Computed values

crystal & symmetry & functional & result \\
\hline
LaYCo$_3$ & Cmcm & r2SCAN & electrons per atom (filled shells, Co 3d) 7.8; band centre from the Fermi level (filled shells, Co 3d) -2.32 eV \\
Sr2Ag2Sn & P4/mbm & r2SCAN & electrons per atom (filled shells, Ag 4d) 9.9; band centre from the Fermi level (filled shells, Ag 4d) -5.09 eV; electrons per atom (filled shells, Sn 5s) 1.8; band centre from the Fermi level (filled shells, Sn 5s) -6.98 eV; electrons per atom (filled shells, Sn 5p) 3.7; band centre from the Fermi level (filled shells, Sn 5p) -1.65 eV \\
Nb5S2 & C2/c & r2SCAN & electrons per atom (filled shells, Nb 4d) 4.3; band centre from the Fermi level (filled shells, Nb 4d) -2.47 eV; electrons per atom (filled shells, S 3p) 4.2; band centre from the Fermi level (filled shells, S 3p) -6.73 eV \\
Y$_3$PdN & Cmcm & r2SCAN & electrons per atom (filled shells, Y 4d) 1.8; band centre from the Fermi level (filled shells, Y 4d) -2.05 eV; electrons per atom (filled shells, Pd 4d) 9.3; band centre from the Fermi level (filled shells, Pd 4d) -3.28 eV; electrons per atom (filled shells, N 2p) 4.2; band centre from the Fermi level (filled shells, N 2p) -3.42 eV \\
SrCu$_9$Sn$_4$ & I4/mcm & r2SCAN & electrons per atom (filled shells, Cu 3d) 9.8; band centre from the Fermi level (filled shells, Cu 3d) -3.31 eV; electrons per atom (filled shells, Sn 5s) 1.5; band centre from the Fermi level (filled shells, Sn 5s) -8.01 eV; electrons per atom (filled shells, Sn 5p) 3.4; band centre from the Fermi level (filled shells, Sn 5p) -3.59 eV \\
YCr$_2$C$_2$ & Fddd & r2SCAN & electrons per atom (filled shells, Y 4d) 2.0; electrons per atom (filled shells, Cr 3d) 5.0; band centre from the Fermi level (filled shells, Cr 3d) -2.62 eV; electrons per atom (filled shells, C 2p) 3.3; band centre from the Fermi level (filled shells, C 2p) -3.98 eV \\
CrRhSe4 & C2/m & r2SCAN+rVV10 & electrons per atom (filled shells, Cr 3d) 4.8; band centre from the Fermi level (filled shells, Cr 3d) -2.06 eV; electrons per atom (filled shells, Rh 4d) 7.9; band centre from the Fermi level (filled shells, Rh 4d) -2.68 eV; electrons per atom (filled shells, Se 4p) 4.3; band centre from the Fermi level (filled shells, Se 4p) -3.05 eV \\
Sc3Pd2Ag & P4/mmm & r2SCAN & electrons per atom (filled shells, Sc 3d) 1.8; band centre from the Fermi level (filled shells, Sc 3d) -2.18 eV; electrons per atom (filled shells, Pd 4d) 9.3; band centre from the Fermi level (filled shells, Pd 4d) -3.72 eV; electrons per atom (filled shells, Ag 4d) 9.7; band centre from the Fermi level (filled shells, Ag 4d) -5.33 eV \\
Hf$_6$Si$_2$B & P$\bar{6}$2m & r2SCAN & electrons per atom (filled shells, Hf 5d) 3.1; band centre from the Fermi level (filled shells, Hf 5d) -1.74 eV; electrons per atom (filled shells, Si 3p) 3.0; band centre from the Fermi level (filled shells, Si 3p) -2.80 eV; electrons per atom (filled shells, B 2p) 2.6; band centre from the Fermi level (filled shells, B 2p) -2.37 eV \\
CsAcW$_2$O$_7$ & P4/mmm & r2SCAN+U & electrons per atom (filled shells, W 5d) 3.3; band centre from the valence band top (filled shells, W 5d) -5.41 eV; electrons per atom (filled shells, O 2p) 4.9; band centre from the valence band top (filled shells, O 2p) -4.65 eV \\
Sc$_2$Pd$_6$Al & R$\bar{3}$m & r2SCAN & electrons per atom (filled shells, Sc 3d) 1.6; band centre from the Fermi level (filled shells, Sc 3d) -2.50 eV; electrons per atom (filled shells, Pd 4d) 9.4; band centre from the Fermi level (filled shells, Pd 4d) -3.21 eV; electrons per atom (filled shells, Al 3p) 2.1; band centre from the Fermi level (filled shells, Al 3p) -3.67 eV \\
K$_3$CeY$_3$Se$_8$ & R$\bar{3}$m & r2SCAN+rVV10 & electrons per atom (filled shells, Se 4p) 4.8; band centre from the valence band top (filled shells, Se 4p) -1.36 eV \\
Pb$_6$PoS$_5$ & C2/m & r2SCAN+rVV10 & electrons per atom (filled shells, Pb 6s) 1.9; band centre from the valence band top (filled shells, Pb 6s) -7.61 eV; electrons per atom (filled shells, Pb 6p) 1.6; electrons per atom (filled shells, Po 6p) 4.3; band centre from the valence band top (filled shells, Po 6p) -2.11 eV; electrons per atom (filled shells, S 3p) 4.7 \\
Mg$_3$Rh$_2$Pd & Cmmm & r2SCAN & electrons per atom (filled shells, Rh 4d) 8.9; band centre from the Fermi level (filled shells, Rh 4d) -1.71 eV; electrons per atom (filled shells, Pd 4d) 9.6; band centre from the Fermi level (filled shells, Pd 4d) -2.94 eV \\
Rb$_2$AgBr$_2$Cl$_2$ & Pmm2 & r2SCAN+rVV10 & electrons per atom (filled shells, Rb 4p) 6.0; band centre from the valence band top (filled shells, Rb 4p) -9.58 eV; electrons per atom (filled shells, Ag 4d) 9.6; band centre from the valence band top (filled shells, Ag 4d) -3.72 eV; electrons per atom (filled shells, Br 4p) 5.5; band centre from the valence band top (filled shells, Br 4p) -1.76 eV \\
Mn$_4$AuGaN$_2$ & P$\bar{6}$m2 & r2SCAN & electrons per atom (filled shells, Ga 4p) 2.4; band centre from the Fermi level (filled shells, Ga 4p) -3.75 eV; electrons per atom (filled shells, N 2p) 4.4; band centre from the Fermi level (filled shells, N 2p) -5.33 eV \\
Ba$_2$AuIn$_4$Ga$_3$ & P$\bar{4}$m2 & r2SCAN & electrons per atom (filled shells, Ba 5p) 5.9; band centre from the Fermi level (filled shells, Ba 5p) -13.86 eV; electrons per atom (filled shells, Au 5d) 9.7; band centre from the Fermi level (filled shells, Au 5d) -4.57 eV; electrons per atom (filled shells, In 5s) 1.2; band centre from the Fermi level (filled shells, In 5s) -5.67 eV \\
ScCu$_2$Zn$_9$ & I4$_1$/amd & r2SCAN & electrons per atom (filled shells, Sc 3d) 2.3; band centre from the Fermi level (filled shells, Sc 3d) -1.48 eV; electrons per atom (filled shells, Cu 3d) 9.8; band centre from the Fermi level (filled shells, Cu 3d) -3.42 eV; electrons per atom (filled shells, Zn 3d) 10; band centre from the Fermi level (filled shells, Zn 3d) -7.65 eV \\
K4NpPu3S8 & R-3m & r2SCAN+rVV10 & electrons per atom (filled shells, K 3p) 6.0; band centre from the valence band top (filled shells, K 3p) -14.31 eV; electrons per atom (filled shells, Np 6d) 1.9; electrons per atom (filled shells, Np 5f) 4.2; band centre from the valence band top (filled shells, Np 5f) -0.41 eV; electrons per atom (filled shells, Pu 6d) 2.0 \\
Ag$_2$InSnS$_4$ & Pmn2$_1$ & r2SCAN+rVV10 & electrons per atom (filled shells, Ag 4d) 9.8; band centre from the Fermi level (filled shells, Ag 4d) -3.82 eV; electrons per atom (filled shells, In 5s) 1.0; band centre from the Fermi level (filled shells, In 5s) -7.42 eV; electrons per atom (filled shells, In 5p) 1.6; electrons per atom (filled shells, Sn 5s) 1.5 \\
C$_2$H$_6$Cl$_4$STe & P2$_1$/c & r2SCAN+rVV10 & electrons per atom (filled shells, Te 5p) 2.7; electrons per atom (filled shells, S 3p) 4.0; electrons per atom (filled shells, Cl 3p) 5.4; band centre from the valence band top (filled shells, Cl 3p) -2.21 eV \\
Ta5Cu4Si4 & I4/m & r2SCAN & electrons per atom (filled shells, Ta 5d) 4.2; band centre from the Fermi level (filled shells, Ta 5d) -2.75 eV; electrons per atom (filled shells, Cu 3d) 9.7; band centre from the Fermi level (filled shells, Cu 3d) -3.96 eV; electrons per atom (filled shells, Si 3p) 3.2; band centre from the Fermi level (filled shells, Si 3p) -4.26 eV \\
C$_2$H$_6$ClCuSe & P2$_1$/c & r2SCAN+rVV10 & electrons per atom (filled shells, Cl 3p) 5.7; band centre from the valence band top (filled shells, Cl 3p) -3.43 eV \\
Sc$_6$GaP$_2$ & Immm & r2SCAN & electrons per atom (filled shells, Sc 3d) 1.9; band centre from the Fermi level (filled shells, Sc 3d) -1.64 eV; electrons per atom (filled shells, Ga 4s) 1.3; band centre from the Fermi level (filled shells, Ga 4s) -6.53 eV; electrons per atom (filled shells, Ga 4p) 2.8; band centre from the Fermi level (filled shells, Ga 4p) -2.20 eV \\
Ba$_3$Fe$_2$AlO$_9$ & P$\bar{3}$m1 & r2SCAN+U & electrons per atom (filled shells, O 2p) 5.1; band centre from the Fermi level (filled shells, O 2p) -1.98 eV \\
AgMn$_2$InTe$_4$ & I$\bar{4}$2m & r2SCAN+rVV10 & electrons per atom (filled shells, In 5p) 1.7; electrons per atom (filled shells, Te 5s) 1.8; band centre from the valence band top (filled shells, Te 5s) -10.76 eV; electrons per atom (filled shells, Te 5p) 4.7; band centre from the valence band top (filled shells, Te 5p) -2.21 eV \\
La$_2$MoO$_6$ & C2/c & r2SCAN & electrons per atom (filled shells, O 2p) 4.7; band centre from the valence band top (filled shells, O 2p) -2.30 eV \\
Tl$_4$Ba$_3$O$_9$ & R3 & r2SCAN & electrons per atom (filled shells, Tl 6s) 0.8; band centre from the valence band top (filled shells, Tl 6s) -5.26 eV; electrons per atom (filled shells, Tl 6p) 0.8; band centre from the valence band top (filled shells, Tl 6p) -2.82 eV; electrons per atom (filled shells, Ba 5p) 5.9; band centre from the valence band top (filled shells, Ba 5p) -11.18 eV \\
BiCrUO6 & P-31c & r2SCAN+U & electrons per atom (filled shells, U 6d) 1.7; band centre from the valence band top (filled shells, U 6d) -4.14 eV; electrons per atom (filled shells, U 5f) 2.4; band centre from the valence band top (filled shells, U 5f) -2.44 eV; electrons per atom (filled shells, O 2p) 4.7; band centre from the valence band top (filled shells, O 2p) -3.00 eV \\
silver(I) metaphosphate & P2$_1$/c & r2SCAN & electrons per atom (filled shells, Ag 4d) 9.9; band centre from the valence band top (filled shells, Ag 4d) -1.13 eV; electrons per atom (filled shells, P 3p) 1.1; band centre from the valence band top (filled shells, P 3p) -6.67 eV; electrons per atom (filled shells, O 2p) 4.9; band centre from the valence band top (filled shells, O 2p) -4.25 eV \\
In6I5Cl & C2/m & r2SCAN+rVV10 & electrons per atom (filled shells, In 5s) 1.9; band centre from the valence band top (filled shells, In 5s) -3.57 eV; electrons per atom (filled shells, In 5p) 1.0; electrons per atom (filled shells, I 5p) 5.2; band centre from the valence band top (filled shells, I 5p) -2.87 eV; electrons per atom (filled shells, Cl 3p) 5.4 \\
MgIn$_2$Po$_4$ & I$\bar{4}$2m & r2SCAN+rVV10 & electrons per atom (filled shells, In 5s) 1.2; band centre from the valence band top (filled shells, In 5s) -5.40 eV; electrons per atom (filled shells, In 5p) 1.7; band centre from the valence band top (filled shells, In 5p) -3.81 eV; electrons per atom (filled shells, Po 6p) 4.5; band centre from the valence band top (filled shells, Po 6p) -2.02 eV \\